Calculated properties

r²SCAN predicts that ZnAl3 (Cmmm) has a Zn 3d orbital occupancy per atom of 9.9, a zinc 3d band centre (filled states only, Fermi level at zero) of -7.92 eV, an Al 3p orbital occupancy per atom of 2.3 and an aluminum 3p band centre (filled states only, Fermi level at zero) of -4.54 eV. r²SCAN gives Cu5 In2 S7 (C2) a K$_{0}$ of 81 GPa. r2SCAN+rVV10 predicts that C$_{16}$H$_{11}$Cl$_{2}$NO$_{4}$ (P$\bar{1}$) has a volume of 10.5 Å³ per atom. r2SCAN+rVV10 gives Pt2 Se3 Ta1 (P2$_{1}$/m) a ρλ along the worst axis of 142 ×10⁻¹⁶ Ω m².